the reaction Si2Cl6* → 2 SiCl3* on Si-terminated hexagonal MoSi2(10-11) by rev-vdW-DF2 (remark: not checked against measurements) -> reaction energy for separately adsorbed reactants and products -0.83 eV
NH3* + O* → NH2* + OH* on Mo(110) (8.0 O/nm² precoverage), cell cross-section 1.12 nm^2 by rev-vdW-DF2 (remark: not checked against measurements) -> reaction energy for separately adsorbed reactants and products 0.29 eV
dissociation of adsorbed HCOOH into adsorbed HCOO and H on Rh(111) by RPBE//rev-vdW-DF2 (remark: not checked against measurements) -> reaction energy for separately adsorbed reactants and products -0.42 eV
*SiI3 → *SiI2 + *I on t-WSi2(112) (tetragonal phase, Si-terminated) by r²SCAN+rVV10//rev-vdW-DF2 (remark: not checked against measurements; a pose with a barely broken bond is lower) -> reaction energy for separately adsorbed reactants and products -0.65 eV
reaction Ti(N(CH3)2)2Cl2* → Ti(N(CH3)2)2Cl* + Cl* on Si-terminated C54-TiSi2(111) by r²SCAN+rVV10//rev-vdW-DF2 (remark: this method puts whole depositions too far uphill) -> reaction energy for separately adsorbed reactants and products 0.56 eV
reaction CpH* → (Cp)* + H* on Si-terminated IrSi(011) (axes b < a < c) by RPBE//rev-vdW-DF2 (remark: not checked against measurements) -> reaction energy for separately adsorbed reactants and products 0.34 eV
aminated m-HfO2(001) with 3.8 bridging NH2 and 3.8 bridging OH per nm², etch step *Hf + *NH2 + HI(g) → *Hf-I + NH3(g) (HI turning NH2 into NH3), 1.06 nm^2 surface supercell by RPBE//r²SCAN+rVV10 (remark: not checked against measurements; the surface is metastable, as it has a lower form) -> reaction energy from the separated reactants to the separated products -0.53 eV, overall reaction energy at the most favorable site found, separated reactants to separated products -0.34 eV, E(adsorbed products) − E(separated reactants) -0.77 eV
OH-covered Cu2O(100) (5.6 bridging OH per nm²), a model for native Cu oxide, reaction O-H* + MoCl5 → O-MoCl4* + HCl at a full inhibitor layer of (dimethylamino)trimethylsilane (bound by SiMe3(NMe2) + H* → SiC3H9* + C2H7N; 2.8 per nm²), less one molecule per cell,, simulation cell cross-section 1.43 nm² by HSE06-D3(BJ)//r²SCAN+rVV10 (remark: not checked against measurements) -> final-state energy with products adsorbed, relative to reactants at infinite separation -1.73 eV, reaction energy from the separated reactants to the separated products -1.36 eV
decomposition of surface-bound N2H4 to surface-bound NH2NH and H on Ir(111) with 13.6 coadsorbed F atoms per nm², cell cross-section 1.03 nm^2 by r²SCAN+rVV10//rev-vdW-DF2 (remark: not checked against measurements) -> reaction energy for separately adsorbed reactants and products 1.34 eV
decomposition of CH3CH* to CH3C* and H* on the Sc/Si-terminated (010) surface of ScSi indexed with c < a < b by RPBE//rev-vdW-DF2 (remark: not checked against measurements) -> reaction energy for separately adsorbed reactants and products -0.19 eV
Si(110) with H termination away from the reaction site, reaction SnH3* → SnH* + H2(g) (elimination from an adsorbed fragment; the group's H leaves with one of its own H atoms) at two bonded surface atoms (Si-SnH3 and Si-H), periodic surface cell, 1.25 nm² by RPBE//r²SCAN+rVV10 (remark: not checked against measurements; the surface rearranged as it relaxed) -> reaction energy to the separated products 0.28 eV, ΔE_rxn (adsorbed products, before desorption) 0.30 eV, ΔE_des of the gaseous product -0.02 eV
amorphous Si40C44H60 (SiC:H, [H] = 42 at.%), reaction Si-CH3 + H2O → Si-OH + CH4 of one molecule with one Si-CH3 bond, lowest value found among bonds of this type by r²SCAN on r²SCAN+rVV10 geometries (remark: the same calculation in r2SCAN+rVV10 missed its lab check on reaction energies; the glass is a bond-switching model) -> ΔEr (free gas + empty glass → reacted glass + free gaseous byproduct, < 0 if favorable) -1.47 eV